Computed values

Within dielectric-dependent r2SCAN hybrid on r2SCAN geometries, Y on Al's site at the threading screw (c-type) dislocation in AlN (space group P63mc) (Burgers vector [0001], line along [0001], lowest core structure found, one defect per 10.0 Å of line) (remark: the same calculation in r2SCAN missed its lab check in Si) is found to have an E$_{b}$ to the dislocation (q = 0, E$_{b}$ > 0 attractive) of 4.22 eV.